Q: What does r²SCAN+rVV10 give for the reaction HfCp(NMe2)3 → Hf(C5H5)(NMe2)2* + NMe2* (dissociative adsorption) on uncovered TiN(100) surface (1.16 nm² simulation cell) (remark: its electronic state is in doubt)?
A: The change in zero-point energy on adsorption, before reaction is 0.05 eV and the ΔE_ZPE of the product state, referenced to the separated reactants is 0.00 eV.

Task: estimate the B3LYP-D4/C-PCM with 12 explicit outer waters result for aqueous [Ru(HO2)2(OH)2(H2O)2] (octahedral, triplet, ligand bound by 2 O, protonated at O ×2; ligand, in any protonation state: peroxide).
Answer: average Ru–O bond distance to the ligand 1.933 Å, mean ruthenium–oxygen distance for coordinated OH⁻ 1.966 Å, average Ru–Ow bond distance 2.117 Å, no. of H-bonds donated to outer H₂O 6 and number of HOH···solute hydrogen bonds from the outer waters 5

Q: What does LAK on r²SCAN geometries give for a Zn atom (bonded to 4 O; 3.83 Å from the defect) at interstitial H (charge -1; as H on metal; nearest metals Ga at 1.6 Å, In at 2.6 Å, Zn at 2.7 Å, In at 3.4 Å and Ga at 3.6 Å) in low-density a-InGaZnO4 model with ρ = 4.75 g·cm⁻³ (remark: such values missed their lab check; a learned potential made the glass; usually not the lowest form at this charge)?
A: The electric quadrupole interaction constant C_Q(⁶⁷Zn) is 24.3 MHz.

Task: estimate the r²SCAN+rVV10 result for the removal of one surface atom as CuCl2(g) on clean Cu(110) surface after uptake of 16.7 Cl atoms/nm² (in-plane supercell area: 0.72 nm2) (remark: not checked against measurements; a rebuilt layer, which a real surface needn't reach; an upper bound).
Answer: removal energy of the most easily removed site found, with surface species providing any ligands 2.62 eV

Task: estimate the transition-state theory on optB88-vdW//r²SCAN+rVV10 result for the reaction F* + MoOCl4 → Cl* + MoOFCl3 on Al2O3 (amorphous, 7.2 surface F per nm²) (1.11 nm² slab cell, gas phase at 10 Pa) (remark: r2SCAN+rVV10 missed its lab check on sticking probabilities; a lower path may exist; includes a rearrangement of the surface; one patch of a glass that a learned potential made; the slab has a lower form).
Answer: log10 of the site-normalized net reaction rate in s⁻¹ at 150 °C, with competing channels neglected -0.2, log10 of the site-normalized net reaction rate in s⁻¹ at 250 °C, with competing channels neglected 0.3, log10 of the site-normalized net reaction rate in s⁻¹ at 350 °C, with competing channels neglected 0.0 and log10 of the site-normalized net reaction rate in s⁻¹ at 450 °C, with competing channels neglected -0.2

Task: estimate the rev-vdW-DF2 result for the Cl-transfer step from adsorbed AlCl2 to the Ir(111) surface, AlCl2* → AlCl* + Cl* (remark: this method puts whole depositions too far uphill).
Answer: reaction energy with each species adsorbed separately 0.05 eV

Q: What does optB88-vdW//rev-vdW-DF2 give for hydrogenation of the surface acac ligand to Hacac* by H2O*, leaving OH*, on Co(0001) (Hacac: acetylacetone (enol), acac: acetylacetonate) (remark: not checked against measurements)?
A: The reaction energy with each species adsorbed separately is 0.02 eV.

Q: What does ωB97X-D3(BJ) give for the pre-reaction complex of the gas-phase ligand exchange AlCl3 + SiH(CH3)3 → AlHCl2 + SiCl(CH3)3 (singlet state)?
A: The ΔS(298 K, 1 bar) relative to separated reactants is -140.9 J/(mol K), the bond length d_Al–Si of the additional bond between the two reacting species is 3.08 Å, the MBO(Al–Si) for the additional bond between reactants 1 and 2 is 0.16 and the Hirshfeld fragment charge (first reactant) is -0.23 e.